crystal & space group & method & remark & formation energy from the elements [eV per atom] \\
\hline
Pt5Pd & P4/mmm & HSE06 & doubtful: it includes the strain energy of another functional's geometry & -0.02 \\